Within GGA-PBEsol, SrN3F [P21/m] is found to have a transverse speed of sound in a polycrystal of 2.442 km/s and an elastic Debye temperature of 332.2 K.
orthorhombic GePtS₂Se₂ [Imm2, No. 44] was studied in GGA-PBEsol, where its transverse speed of sound in a polycrystal equals 2.264 km/s and its elastic Debye temperature equals 270.4 K.
Within PET-OMat-S (machine-learned potential), monoclinic ordered Ta₀.₇₅Nb₀.₂₅As [C2, No. 5] is found to have a transverse speed of sound in a polycrystal of 2.888 km/s and an elastic Debye temperature of 367.4 K.
Y2TiNbGe2 [P-4m2] was studied in HSE, where its transverse speed of sound in a polycrystal equals 3.196 km/s and its elastic Debye temperature equals 382.8 K.
Within GGA-PBEsol, cubic magnesium sulfate [F4̄3m, No. 216] is found to have a transverse speed of sound in a polycrystal of 2.767 km/s and an elastic Debye temperature of 345.0 K.
monoclinic YSc₂AlN₄ [Pm, No. 6] was studied in GGA-PBEsol, where its transverse speed of sound in a polycrystal equals 3.422 km/s and its elastic Debye temperature equals 482.9 K.
Within GGA-PBEsol, TiPtAu2 [P4/mmm] is found to have a transverse speed of sound in a polycrystal of 1.575 km/s and an elastic Debye temperature of 210.4 K.
monoclinic AgZn₂AlSe₃S [Cm, No. 8] was studied in PET-MAD-S 1.6 (machine-learned potential), where its transverse speed of sound in a polycrystal equals 2.191 km/s and its elastic Debye temperature equals 257.9 K.